1. tetragonal RhRb$_{2}$Cl$_{2}$F$_{4}$ (space group I4/mmm): DFT (r2SCAN) effective density of valence states at 300 K 2e+20 per cm³, distance to the next valence band of its spin 0.00 eV, distance to the valence top of the other spin 0.22 eV
2. triclinic UTl$_{2}$Br$_{6}$ (space group P$\bar{1}$): r2SCAN+rVV10 effective density of valence states at 300 K 2.1e+20 per cm³, distance to the next valence band of its spin 0.06 eV, distance to the valence top of the other spin 1.46 eV
3. rhombohedral RhCo$_{2}$KCl$_{8}$ (space group R$\bar{3}$): r2SCAN+U+rVV10 effective density of valence states at 300 K 7.6e+20 per cm³, distance to the next valence band of its spin 0.02 eV, distance to the valence top of the other spin 0.01 eV
4. B₂BaCrO₆ (space group No. 2): r2SCAN+U effective density of valence states at 300 K 1.8e+20 per cm³, distance to the next valence band of its spin 0.30 eV, distance to the valence top of the other spin 0.41 eV
5. rhombohedral WMn$_{3}$O$_{6}$ (space group R$\bar{3}$): r2SCAN+U effective density of valence states at 300 K 2.5e+20 per cm³, distance to the next valence band of its spin 0.05 eV, distance to the valence top of the other spin 0.22 eV
6. monoclinic IrRb$_{2}$Te$_{3}$O$_{12}$ (space group C2/m): DFT (r2SCAN) effective density of valence states at 300 K 5.9e+19 per cm³, distance to the next valence band of its spin 0.86 eV, distance to the valence top of the other spin 0.25 eV
7. rhombohedral W$_{2}$CoLa$_{2}$Sr$_{2}$O$_{12}$ (space group R$\bar{3}$m): r2SCAN+U effective density of valence states at 300 K 4e+20 per cm³, distance to the next valence band of its spin 0.15 eV, distance to the valence top of the other spin 0.35 eV
8. C10H10CuN4O6 (space group P21/c): r2SCAN+rVV10 effective density of valence states at 300 K 9.9e+20 per cm³, distance to the next valence band of its spin 0.00 eV, distance to the valence top of the other spin 0.19 eV
9. monoclinic MnCaRbCl$_{6}$ (space group C2): r2SCAN+U+rVV10 effective density of valence states at 300 K 9.5e+20 per cm³, distance to the next valence band of its spin 0.54 eV, distance to the valence top of the other spin 0.62 eV
10. monoclinic Sc$_{2}$MnNa$_{2}$S$_{6}$ (space group C2/m): DFT (r2SCAN) effective density of valence states at 300 K 2.4e+19 per cm³, distance to the next valence band of its spin 0.00 eV, distance to the valence top of the other spin 0.07 eV
11. cubic NpNaCs$_{2}$Br$_{6}$ (space group Fm$\bar{3}$m): r2SCAN+rVV10 effective density of valence states at 300 K 1e+21 per cm³, distance to the next valence band of its spin 0.00 eV, distance to the valence top of the other spin 2.09 eV
12. cubic Cr$_{4}$FeCdS$_{8}$ (space group F$\bar{4}$3m): DFT (r2SCAN) effective density of valence states at 300 K 2.6e+20 per cm³, distance to the next valence band of its spin 0.81 eV, distance to the valence top of the other spin 0.66 eV